InGaZnO4 in the amorphous state, O atom (bonded to 2 In, 1 Ga and 1 Zn; 2.70 Å from the defect) at an O vacancy holding two H (charge 0; as two H on metals; the missing O was bonded to 1 In, 1 Ga and 1 Zn; nearest metals Ga at 1.8 Å, Zn at 2.2 Å, In at 2.3 Å, Zn at 2.8 Å and Ga at 3.6 Å)
functional: LAK on r2SCAN geometries
remark: such values missed their lab check; a learned potential made the glass; includes a lasting rearrangement of the glass
¹⁷O NMR quadrupolar coupling parameter C_Q: -3.14 MHz

wurtzite GaN containing 33.3 at.% lutetium relative to total cations, (0001) film, biaxial strain ε = 0%, one quasi-random cation arrangement in a Ga32Lu16N48 cell
functional: r2SCAN+rVV10
average Bader charge of Ga: 1.63 e
average Bader charge of Lu: 1.94 e
average Bader charge of N: -1.73 e